Simulation summary

According to r²SCAN+D4, Na2CuGaF6 (C2/m) has a mean electronic dielectric constant ε_∞ of 2.109 and a mean long-wavelength refractive index of 1.452.
According to r²SCAN, CaSb2S3O (Cm) (on the lattice of CaIn2S3O) (remark: doubtful) has a mean electronic dielectric constant ε_∞ of 8.651 and a mean long-wavelength refractive index of 2.941.
At the r²SCAN level, Sc2CuAgSe4 (Cm) (at 1.5 GPa) (remark: doubtful) shows a mean electronic dielectric constant ε_∞ of 9.533 and a mean long-wavelength refractive index of 3.088.
At the GGA-PBEsol level, Lu4O4H3F (Pm) shows a mean electronic dielectric constant ε_∞ of 4.619 and a mean long-wavelength refractive index of 2.149.
At the r²SCAN+D3(BJ)-ATM level, barium zirconium sulfide (BaZrS3) (R-3c) (remark: doubtful) shows a mean electronic dielectric constant ε_∞ of 8.364 and a mean long-wavelength refractive index of 2.892.
Experiment gives Lu2Si2O7 (C2/m) a refractive index of 1.74 (Ce-doped). At the r²SCAN level, lutetium pyrosilicate (Lu2Si2O7) (C2/m) shows a mean electronic dielectric constant ε_∞ of 3.102 and a mean long-wavelength refractive index of 1.761.
According to GGA-PBEsol, ZnIn2SnP4 (I-42m) (remark: doubtful) has a mean electronic dielectric constant ε_∞ of 12.09, a mean phonon thermal conductivity κ_ph at a temperature of 300 K of 38.92 W/mK, a lattice thermal conductivity perpendicular to the c axis at 300 K of 38.87 W/mK, a lattice contribution to the c-axis thermal conductivity at 300 K of 39.03 W/mK, a κ_l,avg (300 K, no isotope scattering) of 41.55 W/mK and a mean long-wavelength refractive index of 3.477.
At the GGA-PBEsol level, SrScInO4 (Cmc21) shows a mean electronic dielectric constant ε_∞ of 4.614 and a mean long-wavelength refractive index of 2.148.
According to GGA-PBEsol, KInMo2O8 (P-3m1) has a mean electronic dielectric constant ε_∞ of 3.102 and a mean long-wavelength refractive index of 1.761.
At the GGA-PBEsol level, Au2HPS4 (P1) shows a mean electronic dielectric constant ε_∞ of 6.381 and a mean long-wavelength refractive index of 2.526.
According to GGA-PBEsol, niobium nitride (NbN) (I41md) (remark: doubtful) has a mean electronic dielectric constant ε_∞ of 24.35 and a mean long-wavelength refractive index of 4.935.
According to r²SCAN, MgCd3Se2S2 (Cmm2) has a mean electronic dielectric constant ε_∞ of 5.358 and a mean long-wavelength refractive index of 2.315.
At the GGA-PBEsol level, CsK2YNb2O8 (P-3m1) shows a mean electronic dielectric constant ε_∞ of 3.317, a mean long-wavelength refractive index of 1.821 and a Δn (n_e − n_o) of 0.014.
According to GGA-PBEsol, Hg2Tl4Cl3F (C222) has a mean electronic dielectric constant ε_∞ of 4.963 and a mean long-wavelength refractive index of 2.228.
At the r²SCAN+D3(BJ)-ATM level, YSc2AlO6 (R3) shows a mean electronic dielectric constant ε_∞ of 3.823, a mean long-wavelength refractive index of 1.955 and a Δn (n_e − n_o) of -0.058.
At the BLYP level, K2MgGeO4 (I-4) shows a mean electronic dielectric constant ε_∞ of 2.730, a mean long-wavelength refractive index of 1.652 and a Δn (n_e − n_o) of -0.012.